Computed values

According to HSE06, Mg2GeO4 in C2/m (remark: doubtful) has a direction-averaged hole mass m_h (harmonic mean) of 3.586 m₀.
At the PET-OMat-S (machine-learned potential) level, BaZrO3 in I4/mcm (+4.5% shear strain between [110] and [001]) (remark: doubtful) shows a ΔE vs. the undeformed cell of 8.084 meV/atom and a shear stress of 3.791 GPa.
According to PBEsol, TiSi2O6 in C2 (uniaxial strain ε = +3.6% along [010]) has a theoretical band gap of 4.3 eV.
At the HSE06 level, Cd3Zn5S6Te2 in P3m1 shows a formation enthalpy of -0.8 eV/atom.
According to optB86b-vdW, Zr5Te4 in I4/m (-4.5% equibiaxial strain in (001), other strain components zero) has a DOS within ~0.2 eV of E_F of 0.570 states/eV per atom.
According to r2SCAN, Mn2Co4AlSn in R-3m has a DOS within ~0.2 eV of E_F of 0.533 states/eV per atom, a spin polarization near the Fermi level of 20.10 %, a G_VRH of 102.8 GPa, a VRH Young's modulus of 258.6 GPa, an elastic tensor component C11 of 343.1 GPa and an elastic tensor component C12 of 108.7 GPa.
At the PBEsol level, MnFe2Zn in P4/mmm shows a DOS within ~0.4 eV of E_F of 1.352 states/eV per atom, a spin polarization near the Fermi level of -17.49 % and a largest single-site spin moment (m_max) of 2.244 Bohr magnetons.
At the MACE-MPA-0 (machine-learned potential) level, TiMnFePt in F-43m (+0.75% isotropic strain within the (001) plane) shows a mean atomic volume of 14 Å³/atom.